DFT results

formula	space group	system	theory	result
HfZrTaS6	P312	neutral S-site vacancy, 27 atoms per supercell	r2SCAN+rVV10	density of states within about 0.4 eV of the Fermi level 0.407 states/eV per atom
Sc3PdCu8	P3m1	neutral Sc vacancy (next to 12 Cu, 1 Pd and 3 Sc), 36-atom cell	DFT-HSE06	density of states within about 0.4 eV of the Fermi level 0.467 states/eV per atom
VBiO3(100) surface	Pnma	film thickness 8.4 Å	PBEsol+DMFT	calculated band gap 0.61 eV
Sc3Rh7P4	C2/m	neutral Rh-site vacancy (site 2 of 4), 28 atoms per supercell	DFT-r2SCAN	mean outward shift of the defect site's first shell of neighbours -0.050 Å; largest shift of a host atom 0.151 Å
ordered Ta0.75Nb0.25Rh3	Im-3m	-	MS1	volume 14.3 Å³/atom
Rb2LiAlH6	P-3m1	neutral F in an interstitial position, 60 atoms per supercell	DFT-r2SCAN	largest shift of a host atom 3.123 Å
V8Ru(101) surface	I4/mmm	film thickness 5.6 Å	BLYP	density of states within about 0.2 eV of the Fermi level 1.422 states/eV per atom
Mo2CoNi2Si4	P-3m1	-	DFT-PBEsol	volume 13.7 Å³/atom